Simulation summary

crystal & symmetry & system & theory & V_rel(pair) − ΣV_rel(isolated defects) [Å3] & maximum displacement d_max of the host atoms [Å] & net Bader charge of manganese [e] & minimum Mn-Cu distance [Å] & Mn off-site displacement [Å] & net Bader charge of carbon [e] \\
\hline
Cu & Fm-3m & Mn-C pair (Mn on Cu's site and interstitial C), 108-site supercell, 3.08 Å apart, sharing 3 host neighbours, C beside 6 Cu & r2SCAN meta-GGA & -0.1 & 0.15 & 0.74 & 2.55 & 0.02 & -0.94 \\